{"formula": "ZnO (P63mc) at a doping level of 1.2×10²¹ cm⁻³ (2.78% substitution of Zn by Re)", "case": "periodic array of neutral dopants, undoped r2SCAN lattice, site symmetry 1, no SOC", "xc": "r2SCAN", "remark": "not checked against measurements; another form is close in energy, and other methods may prefer it", "band velocity relative to the undoped band's (corrected for the array's band folding, conduction band, at the level that one electron per dopant would reach)": 0.84, "spectral weight kept by the unfolded band (conduction band, at the level that one electron per dopant would reach) [%]": 78, "share of the band on Re (conduction band, at the level that one electron per dopant would reach) [%]": 12, "share of the band on the replaced atom before doping (conduction band, at the level that one electron per dopant would reach) [%]": 1.2}
{"formula": "BAs:C (F-43m, N_C = 5.7×10²⁰ cm⁻³, 1.56% of As sites)", "case": "without spin-orbit coupling, periodic arrangement of neutral dopant atoms, undoped bulk r2SCAN cell dimensions", "xc": "r2SCAN", "remark": "not checked against measurements", "band velocity relative to the undoped band's (corrected for the array's band folding, at the Fermi surface)": 0.99, "spectral weight kept by the unfolded band (at the Fermi surface) [%]": 98, "share of the band on C (at the Fermi surface) [%]": 1.1, "share of the band on the replaced atom before doping (at the Fermi surface) [%]": 0.9}
{"formula": "hexagonal 2H-MoS2 (P63/mmc) with S sites 1% occupied by Se (3.7×10²⁰ dopants/cm³)", "case": "layered bulk, periodic dopants (q = 0), undoped r2SCAN+rVV10 cell, w/o SOC", "xc": "r2SCAN on r2SCAN+rVV10 geometries", "remark": "not checked against measurements", "band velocity relative to the undoped band's (corrected for the array's band folding, conduction band, at the level that one electron per dopant would reach)": 1.01, "spectral weight kept by the unfolded band (conduction band, at the level that one electron per dopant would reach) [%]": 100, "share of the band on Se (conduction band, at the level that one electron per dopant would reach) [%]": 0.4, "share of the band on the replaced atom before doping (conduction band, at the level that one electron per dopant would reach) [%]": 0.3}
{"formula": "hexagonal 2H-MoS2 (P63/mmc) with S sites 2.08% occupied by Si (7.7×10²⁰ dopants/cm³)", "case": "layered bulk, periodic dopants (q = 0), undoped r2SCAN+rVV10 cell, w/o SOC", "xc": "HSE06 on r2SCAN+rVV10 geometries", "remark": "not checked against measurements", "band velocity relative to the undoped band's (corrected for the array's band folding, valence band, at the level that one hole per dopant would reach)": 0.77, "spectral weight kept by the unfolded band (valence band, at the level that one hole per dopant would reach) [%]": 71, "share of the band on Si (valence band, at the level that one hole per dopant would reach) [%]": 2.9, "share of the band on the replaced atom before doping (valence band, at the level that one hole per dopant would reach) [%]": 0.7}
{"formula": "P-4m2 Si3Ge doped with 1.5×10²¹ cm⁻³ Pb (12.5% of the Ge sites)", "case": "ordered alloy phase, periodic dopants in the neutral charge state, undoped r2SCAN lattice vectors, spin-orbit effects omitted", "xc": "TASK on r2SCAN geometries", "remark": "not checked against measurements", "band velocity relative to the undoped band's (corrected for the array's band folding, conduction band, at the level that one electron per dopant would reach)": 1.02, "spectral weight kept by the unfolded band (conduction band, at the level that one electron per dopant would reach) [%]": 96, "share of the band on Pb (conduction band, at the level that one electron per dopant would reach) [%]": 6.1, "share of the band on the replaced atom before doping (conduction band, at the level that one electron per dopant would reach) [%]": 4.5}
{"formula": "InGaZnO4:S (R3m, 2.78% substitution on the O site, [S] = 1.4×10²¹ cm⁻³)", "case": "layered host with Ga and Zn in separate planes, neutral periodic dopants, site surrounded by 1 Ga and 3 Zn, undoped r2SCAN lattice kept, Wyckoff site symmetry m, no SOC", "xc": "r2SCAN", "remark": "not checked against measurements; another form is close in energy, and other methods may prefer it", "band velocity relative to the undoped band's (corrected for the array's band folding, conduction band, at the level that one electron per dopant would reach)": 1, "spectral weight kept by the unfolded band (conduction band, at the level that one electron per dopant would reach) [%]": 97, "share of the band on S (conduction band, at the level that one electron per dopant would reach) [%]": 1.5, "share of the band on the replaced atom before doping (conduction band, at the level that one electron per dopant would reach) [%]": 1.2}
{"formula": "InN (P63mc) at a doping level of 2.0×10²¹ cm⁻³ (6.25% substitution of N by Te)", "case": "without spin-orbit coupling, periodic arrangement of neutral dopant atoms, undoped bulk r2SCAN cell dimensions", "xc": "r2SCAN", "remark": "not checked against measurements", "band velocity relative to the undoped band's (corrected for the array's band folding, at the Fermi surface)": 0.98, "spectral weight kept by the unfolded band (at the Fermi surface) [%]": 79, "share of the band on Te (at the Fermi surface) [%]": 1.4, "share of the band on the replaced atom before doping (at the Fermi surface) [%]": 3.7}
{"formula": "GaP (F-43m) with S on 3.12% of the P sites (7.7×10²⁰ cm⁻³)", "case": "periodic array of neutral dopants, at the undoped r2SCAN lattice, no spin-orbit coupling", "xc": "TASK on r2SCAN geometries", "remark": "not checked against measurements", "band velocity relative to the undoped band's (corrected for the array's band folding, at the Fermi surface)": 0.98, "spectral weight kept by the unfolded band (at the Fermi surface) [%]": 86, "share of the band on S (at the Fermi surface) [%]": 3.3, "share of the band on the replaced atom before doping (at the Fermi surface) [%]": 1.2}
{"formula": "F-43m BAs with [C_As] = 1.1×10²¹ cm⁻³ (3.12% of As sites)", "case": "without spin-orbit coupling, periodic arrangement of neutral dopant atoms, undoped bulk r2SCAN cell dimensions", "xc": "HSE06 on r2SCAN geometries", "remark": "not checked against measurements", "band velocity relative to the undoped band's (corrected for the array's band folding, at the Fermi surface)": 0.99, "spectral weight kept by the unfolded band (at the Fermi surface) [%]": 97, "share of the band on C (at the Fermi surface) [%]": 1.6, "share of the band on the replaced atom before doping (at the Fermi surface) [%]": 1.7}
{"formula": "anatase-phase TiO2 (space group I41/amd) with 3.12% of the Ti atoms replaced by Hf (9.1×10²⁰ cm⁻³)", "case": "without spin-orbit coupling, periodic arrangement of neutral dopant atoms, undoped bulk r2SCAN cell dimensions", "xc": "LAK on r2SCAN geometries", "remark": "not checked against measurements", "band velocity relative to the undoped band's (corrected for the array's band folding, conduction band, at the level that one electron per dopant would reach)": 1, "spectral weight kept by the unfolded band (conduction band, at the level that one electron per dopant would reach) [%]": 95, "share of the band on Hf (conduction band, at the level that one electron per dopant would reach) [%]": 0.4, "share of the band on the replaced atom before doping (conduction band, at the level that one electron per dopant would reach) [%]": 3.0}
{"formula": "F-43m ZnSe with [P_Se] = 1.4×10²¹ cm⁻³ (6.25% of Se sites)", "case": "without spin-orbit coupling, periodic arrangement of neutral dopant atoms, undoped bulk r2SCAN cell dimensions", "xc": "r2SCAN", "remark": "not checked against measurements", "band velocity relative to the undoped band's (corrected for the array's band folding, at the Fermi surface)": 1.02, "spectral weight kept by the unfolded band (at the Fermi surface) [%]": 71, "share of the band on P (at the Fermi surface) [%]": 15, "share of the band on the replaced atom before doping (at the Fermi surface) [%]": 4.8}
{"formula": "MgZnO2 in space group Pmc2₁ doped to 1.3×10²¹ cm⁻³ with Si on the Zn sublattice (6.25% of sites)", "case": "ordered alloy phase, periodic dopants in the neutral charge state, undoped r2SCAN lattice vectors, spin-orbit effects omitted", "xc": "HSE06 on r2SCAN geometries", "remark": "not checked against measurements", "band velocity relative to the undoped band's (corrected for the array's band folding, at the Fermi surface)": 1.03, "spectral weight kept by the unfolded band (at the Fermi surface) [%]": 94, "share of the band on Si (at the Fermi surface) [%]": 0.9, "share of the band on the replaced atom before doping (at the Fermi surface) [%]": 1.8}
{"formula": "Si3Ge (P-4m2) with Pb on 2.08% of the Si sites (7.5×10²⁰ cm⁻³)", "case": "ordered alloy, periodic array of neutral dopants, site beside 2 Si and 2 Ge, at the undoped r2SCAN lattice, site symmetry mm2, no spin-orbit coupling", "xc": "r2SCAN", "remark": "not checked against measurements; another form is close in energy, and other methods may prefer it", "band velocity relative to the undoped band's (corrected for the array's band folding, conduction band, at the level that one electron per dopant would reach)": 1, "spectral weight kept by the unfolded band (conduction band, at the level that one electron per dopant would reach) [%]": 97, "share of the band on Pb (conduction band, at the level that one electron per dopant would reach) [%]": 2.4, "share of the band on the replaced atom before doping (conduction band, at the level that one electron per dopant would reach) [%]": 1.5}
{"formula": "CdTe (F-43m) with Li on 6.25% of the Cd sites (9.0×10²⁰ cm⁻³)", "case": "periodic array of neutral dopants, at the undoped r2SCAN+rVV10 lattice, no spin-orbit coupling", "xc": "HSE06 on r2SCAN geometries", "remark": "not checked against measurements", "band velocity relative to the undoped band's (corrected for the array's band folding, at the Fermi surface)": 0.96, "spectral weight kept by the unfolded band (at the Fermi surface) [%]": 97, "share of the band on Li (at the Fermi surface) [%]": 0.5, "share of the band on the replaced atom before doping (at the Fermi surface) [%]": 1.0}
{"formula": "substitutionally F-doped Zn2SnO4 (P4122) (3.12% of O sites, 1.5×10²¹ cm⁻³)", "case": "neutral dopants in a periodic supercell, site with 3 Zn and 1 Sn neighbours, lattice fixed at the undoped host's r2SCAN values, site symmetry 1, without spin-orbit coupling", "xc": "HSE06 on r2SCAN geometries", "remark": "not checked against measurements; another form is close in energy, and other methods may prefer it", "band velocity relative to the undoped band's (corrected for the array's band folding, at the Fermi surface)": 1.01, "spectral weight kept by the unfolded band (at the Fermi surface) [%]": 98, "share of the band on F (at the Fermi surface) [%]": 1.2, "share of the band on the replaced atom before doping (at the Fermi surface) [%]": 1.6}
{"formula": "substitutionally Cl-doped w-CdS (P6₃mc), Cl_S at 1.39% site fraction of the S sublattice, 2.8×10²⁰ cm⁻³", "case": "periodic dopant array, charge state q = 0, cell fixed to the undoped r2SCAN+rVV10 lattice, no SOC", "xc": "r2SCAN", "remark": "not checked against measurements", "band velocity relative to the undoped band's (corrected for the array's band folding, at the Fermi surface)": 0.99, "spectral weight kept by the unfolded band (at the Fermi surface) [%]": 98, "share of the band on Cl (at the Fermi surface) [%]": 0.7, "share of the band on the replaced atom before doping (at the Fermi surface) [%]": 0.7}
{"formula": "InAlP2 (P-4m2) with 3.12% of the P sites occupied by C (6.8×10²⁰ cm⁻³)", "case": "ordered alloy phase, periodic dopants in the neutral charge state, undoped r2SCAN lattice vectors, spin-orbit effects omitted", "xc": "HSE06 on r2SCAN geometries", "remark": "not checked against measurements", "band velocity relative to the undoped band's (corrected for the array's band folding, at the Fermi surface)": 1, "spectral weight kept by the unfolded band (at the Fermi surface) [%]": 98, "share of the band on C (at the Fermi surface) [%]": 2.4, "share of the band on the replaced atom before doping (at the Fermi surface) [%]": 2.4}
{"formula": "substitutionally Ta-doped Zn2SnO4 (P4122) (12.5% of Sn sites, 1.5×10²¹ cm⁻³)", "case": "without spin-orbit coupling, periodic arrangement of neutral dopant atoms, undoped bulk r2SCAN cell dimensions", "xc": "HSE06 on r2SCAN geometries", "remark": "not checked against measurements", "band velocity relative to the undoped band's (corrected for the array's band folding, at the Fermi surface)": 0.95, "spectral weight kept by the unfolded band (at the Fermi surface) [%]": 90, "share of the band on Ta (at the Fermi surface) [%]": 4.1, "share of the band on the replaced atom before doping (at the Fermi surface) [%]": 3.0}
{"formula": "ZnO (P63mc) at a doping level of 2.6×10²¹ cm⁻³ (6.25% substitution of Zn by Mn)", "case": "without spin-orbit coupling, periodic arrangement of neutral dopant atoms, undoped bulk r2SCAN cell dimensions", "xc": "HSE06 on r2SCAN geometries", "remark": "not checked against measurements", "band velocity relative to the undoped band's (corrected for the array's band folding, conduction band, at the level that one electron per dopant would reach)": 1, "spectral weight kept by the unfolded band (conduction band, at the level that one electron per dopant would reach) [%]": 99, "share of the band on Mn (conduction band, at the level that one electron per dopant would reach) [%]": 1.8, "share of the band on the replaced atom before doping (conduction band, at the level that one electron per dopant would reach) [%]": 2.7}